First-principles data

- GaNbScC (P-6m2): r²SCAN calculated band gap 0.00 eV
- Zr2PTe (R3m): r²SCAN spin polarisation of the current, negative for the minority spin 0.00 %, lowest plasma frequency of any direction 4.51 eV, highest plasma frequency of any direction 4.57 eV, resistivity times mean free path 14.1 10⁻¹⁶ Ω m², resistivity times mean free path, along the best axis 13.3 10⁻¹⁶ Ω m², resistivity times mean free path, along the worst axis 14.6 10⁻¹⁶ Ω m²
- HgThV2O8 (I-4m2): HSE06 calculated band gap 4.12 eV
- In3LaN4 (Cm), temperature: 300: Boltzmann equation in PET-MAD, on a structure that the potential relaxed and DFT didn't share of the lattice thermal conductivity that is tunnelling between modes at 300 K by the Boltzmann equation in a learned potential 0.00 %, share of the heat-carrying phonons' scattering that is by four-phonon collisions at 300 K by the Boltzmann equation in a learned potential 5.0 %, free path beyond which half of the heat is carried at 300 K by the Boltzmann equation in a learned potential 45.5 nm, lattice thermal conductivity along a at 300 K by the Boltzmann equation in a learned potential 18.10 W/(m K), lattice thermal conductivity along b at 300 K by the Boltzmann equation in a learned potential 23.52 W/(m K), lattice thermal conductivity along c at 300 K by the Boltzmann equation in a learned potential 15.33 W/(m K)
- orthorhombic antiperovskite Ca3SiO (Pnma): Boltzmann equation in r2SCAN share of the lattice thermal conductivity that is tunnelling between modes at 300 K by the Boltzmann equation in r2SCAN 14.82 %, ratio of the lattice thermal conductivity in r2SCAN at 300 K in the best direction to that in the worst 1.07, lattice thermal conductivity in r2SCAN at 300 K in the worst direction 3.40 W/(m K), mean width of the phonons, as a share of their frequency, in r2SCAN at 300 K 2.5 %, mean lattice thermal conductivity at 300 K by the Boltzmann equation in r2SCAN 3.50 W/(m K)
- perovskite InDyO3: HSE06 (remark: 4f levels left out) calculated band gap 4.30 eV
- Na2Pb3S4 (C2/m): HSE06 calculated least direct gap 2.12 eV
- V15TiO24 (P1): r2SCAN+U (remark: the magnetic order is undecided) net moment 0.12 μB per atom
- TiFe14Al (Cmmm), (201) surface: r²SCAN surface energy 2.51 J/m²
- Ni7Ge (Fm-3m), (331) surface: r²SCAN surface energy 2.22 J/m²
- Zr5InBi3 (P63/mcm): r2SCAN+rVV10 energy of formation -0.51 eV per atom
- TiZnF6 (R-3): r2SCAN+U+rVV10 electrons' least distance to the next band, among the states near their edge 0.01 eV, electron mass in the lightest direction 12.05 mₑ, electron mass in the heaviest direction 32.2 mₑ, distance from the electrons' edge to the other spin's 0.00 eV, electrons' distance to the next band at their edge 0.14 eV, holes' least distance to the next band, among the states near their edge 0.00 eV
- TiVP2O8 (C2/m): r2SCAN+U bulk modulus 112 GPa
- In4NiLa (Cmcm), (130) face, spin-unpolarized: r2SCAN+rVV10 work function 4.20 eV
- Zr2Cu (I4/mmm): r²SCAN shear modulus 48 GPa, Young's modulus 126 GPa
- IrMnO4 (I4_1md): HSE06 calculated least direct gap 1.56 eV